The initial uptake of RuO4 with no inhibitor on bare Ru(0001) vs. a-Al2O3 (7.2 OH/nm²) (precursor pressure at the surface 10 Pa) was studied in transition-state theory on r2SCAN+rVV10 (no better than guessing on published processes) (remark: this method missed its lab check on sticking probabilities; first steps on ideal surfaces, not a film's selectivity; one patch of a glass that a learned potential made; the limits are for a further step that takes 1 s or no time; the slab has a lower form; this approach missed its lab check on selectivity; uptake on Ru(0001) may be too high), where its lower bound on the base-10 logarithm of the uptake rate on Ru(0001) relative to Al2O3 at 150 °C equals 8.5, its lower bound on the base-10 logarithm of the uptake rate on Ru(0001) relative to Al2O3 at 250 °C equals 7.7, its lower bound on the base-10 logarithm of the uptake rate on Ru(0001) relative to Al2O3 at 350 °C equals 7.1, its upper limit of log10 of the uptake rate on Ru(0001) over that on Al2O3 at 150 °C equals 14.5, its upper limit of log10 of the uptake rate on Ru(0001) over that on Al2O3 at 250 °C equals 15.1 and its upper limit of log10 of the uptake rate on Ru(0001) over that on Al2O3 at 350 °C equals 15.5.